Calculated properties

## W2MoSi3Ge3 in C2
LAK results
remark: doubtful: it includes the strain energy of another functional's geometry
mixing energy relative to W2MoSi6 and W2MoGe6 in the C222 structure: 33.92 meV per atom